First-principles data

formula  space group  system  method  remark  result
L12 VPd3  -  -  HSE06  not the ground state  density of states within about 0.2 eV of the Fermi energy 0.708 states/eV per atom; electron spin polarization in an energy window around EF 35.16 %; largest atomic spin magnetic moment 2.197 μB
Hf2PTe2  No. 12  -  BEEF-vdW  -  calculated bandgap energy 0.00 eV
ScIn5N6  No. 115  -  PET-OMat-S (machine-learned potential)  -  lowest optical-branch frequency at the BZ center (negative for an imaginary mode) 63.97 cm⁻¹
CdPbSb2  No. 122  using the CdSnSb2 cell parameters  r2SCAN  -  mean NN distance 2.809 Å; Pb-site bond length averaged over the 4 nearest neighbours 2.883 Å
Ni2AuIn3  No. 65  -  MACE-MPA-0 (machine-learned potential)  -  lowest optical-branch frequency at the BZ center (negative for an imaginary mode) 50.73 cm⁻¹
Ca3Cd2As4  C2/m  -  HSE06  -  formation enthalpy -0.89 eV/atom
TiZr2  No. 191  -  PBEsol+DMFT  -  max. long-lived d moment (PM state) 0.250 μB; maximum equal-time d-shell moment 1.615 μB; quasiparticle mass enhancement 1.173
Cu2InAlTeSe3  No. 1  -  PBEsol  -  G_Hill 24.72 GPa; modulus of elasticity (Hill average) 65.67 GPa; Poisson's ratio from the Hill-averaged bulk and shear moduli 0.328; longitudinal wave velocity of the polycrystalline aggregate 4.195 km/s; polycrystalline shear wave velocity 2.122 km/s
Ni2InSn  No. 187  -  BLYP  doubtful: it includes the strain energy of another functional's geometry  energy relative to the composition-weighted average of NiSn and NiIn in their P63/mmc forms -1.738 meV per atom
CaMg2Cu4  I4/mmm  -  HSE06  doubtful: it includes the strain energy of another functional's geometry  formation enthalpy -0.07 eV/atom
SrHSCl  No. 186  -  HSE06  -  formation enthalpy -1.62 eV/atom
InGaAl2N3As  No. 6  -  LDA  doubtful: it includes the strain energy of another functional's geometry  energy relative to the composition-weighted average of Ga2Al2N3As and In2Al2N3As in their Pm forms 47.15 meV per atom